Within r²SCAN+rVV10, MnF2Cl2 (P2/c) (under 4.5 GPa pressure) is found to have a magnetic moment of 0.60 Bohr magnetons per atom.

CrMoCo8 (P4/m) was studied in r²SCAN (remark: doubtful), where its magnetic moment equals 1.10 Bohr magnetons per atom.